## MoF4 adsorbed on Mo(321)
RPBE//rev-vdW-DF2 results
remark: the same calculation in rev-vdW-DF2 missed its lab check on binding energies; some starts fell apart, so it may be short-lived
G_ads (harmonic), 10 Pa, 200 °C: -2.08 eV
G_ads (harmonic), 10 Pa, 300 °C: -1.78 eV
G_ads (harmonic), 10 Pa, 400 °C: -1.47 eV

## diamond cubic Si (Fd-3m), interstitial Zn, charge +1, spin 1/2, about Td symmetry, nucleus: Si with 4 Si at 2.36 Å, 7.08 Å from the atom with the most spin, mean of 4 alike
PBEsol on HSE06 geometries results
remark: probably depends on the cell's size; the isotropic part lacks core polarization
isotropic hyperfine constant a(²⁹Si): -2.99 MHz
anisotropic ²⁹Si hyperfine constant b (A∥ = a + 2b): 0.00 MHz